Calculated properties

| formula | space group | case | theory | remark | result |
|---|---|---|---|---|---|
| 2H-tungsten disulfide | P6_3/mmc, #194 | interstitial As | DFT-HSE06 | a lower state may be missing; this method missed its lab check | charge-state transition level (−/+) referenced to the VBM 0.44 eV; charge-state transition level (−/+) under the CBM 1.15 eV |
| interstitial vanadium inside the layer in free-standing monolayer 2H-MoS2 | - | - | rev-vdW-DF2 | the same atoms are lower as another defect; such values missed their lab check | charge-state transition level (0/+) referenced to the VBM 0.20 eV; charge-state transition level (0/+) under the CBM 1.53 eV; Fermi-level position of the +1/0 charge-state transition, with the vacuum level as zero -5.96 eV; charge-state transition level (−/0) referenced to the VBM 1.14 eV; charge-state transition level (−/0) under the CBM 0.59 eV; Fermi-level position of the 0/-1 charge-state transition, with the vacuum level as zero -5.02 eV |
| tetragonal barium titanate | - | substitutional As impurity at the O site, Wyckoff 1b site, 2-fold coordinated by Ti, mean neighbour distance 2.05 Å | r2SCAN with HSE06 band edges | the perfect host is probably unstable at 0 K; the host's gap is unsure; this method missed its lab check | charge-state transition level (+/3+) referenced to the VBM 2.33 eV; charge-state transition level (+/3+) under the CBM 0.98 eV |
| ferroelectric LiNbO3 | R3c | Sn on Nb's site | DFT-HSE06 | the host's gap is unsure; not checked against measurements | charge-state transition level (−/3+) referenced to the VBM 1.21 eV; charge-state transition level (−/3+) under the CBM 4.02 eV |
| Ga-for-Sn substitution in suspended single-layer SnS with puckered (phosphorene-like) structure | - | - | r2SCAN+rVV10 | one charge is never the lowest in HSE06 (negative U); such values missed their lab check | charge-state transition level (0/+) referenced to the VBM 0.96 eV; charge-state transition level (0/+) under the CBM 0.91 eV; Fermi-level position of the +1/0 charge-state transition, with the vacuum level as zero -3.99 eV; charge-state transition level (−/0) referenced to the VBM 1.02 eV; charge-state transition level (−/0) under the CBM 0.85 eV; Fermi-level position of the 0/-1 charge-state transition, with the vacuum level as zero -3.94 eV |
| orthorhombic ordered Hf0.5Zr0.5O2 | Cmmm, #65 | substitutional Ti impurity at the Hf site | DFT-HSE06 | less sure for a partly filled d or f shell; the host's gap may be too narrow; this method missed its lab check | charge-state transition level (−/0) referenced to the VBM 3.56 eV; charge-state transition level (−/0) under the CBM 1.76 eV |
| freestanding 1T-HfSe2 monolayer with one O adatom | - | - | r2SCAN+rVV10 | the same atoms are lower as another defect; such values missed their lab check | charge-state transition level (2−/0) referenced to the VBM 1.23 eV; charge-state transition level (2−/0) under the CBM -0.28 eV; Fermi-level position of the 0/-2 charge-state transition, with the vacuum level as zero -4.67 eV |
| monoclinic hafnium oxide | P2_1/c, #14 | interstitial W | G₀W₀@r2SCAN + r2SCAN relaxation energies | a lower state may be missing; spin-orbit coupling matters here, and is left out; less sure for a partly filled d or f shell; the host's gap may be too narrow; not converged with the cell's size; not checked against measurements | charge-state transition level (+/2+) referenced to the VBM 3.94 eV; charge-state transition level (0/+) referenced to the VBM 4.47 eV |